Simulation summary

formula, case, functional, remark, result
unsupported 8-cation-layer HfO2 (111) slab cleaved from the monoclinic P21/c phase, "4 H2O(ads) per side per cell, cell area 49 Å²", r2SCAN+rVV10, not checked against measurements; sensitive to the arrangement of H; the k-mesh can miss a band edge, average ionization potential of the two surfaces 6.31 eV; χ (mean of both faces) 1.69 eV; calculated energy gap (counting any surface states) 4.6 eV
a free-standing (011) film of 8 cation layers cut from polar orthorhombic (Pca21) ZrO2, "polar axis c, in-plane lattice relaxed, with areas as cut, bare, faces named by its polarization as cut", r2SCAN+rVV10, "not checked against measurements; the film left that phase as it relaxed, and what it became depends on the search; the k-mesh can miss a band edge", ionisation energy of the positively polarised face 6.86 eV; ionization energy of the negative polar surface 6.85 eV; depth of the conduction band minimum below the vacuum level of the positive polar face 2.46 eV; electron affinity E_vac − EC on the side with negative bound polarization charge 2.46 eV; calculated energy gap (counting any surface states) 4.4 eV
unsupported (011) nanosheet comprising 8 cationic layers of orthorhombic Pca21-Hf0.5Zr0.5O2, "polar c axis, layer-by-layer Hf/Zr ordering, 1 adsorbed HCl per face per 37 Å² surface unit cell", r2SCAN+rVV10, the same calculation in HSE06 missed its lab check; it may have no barrier to the lower form; sensitive to the arrangement of H; only metastable; the k-mesh can miss a band edge, bulk-referenced IP on the positive side of the polarization 6.67 eV; IE from the bulk valence band edge (P⁻ face) 9.27 eV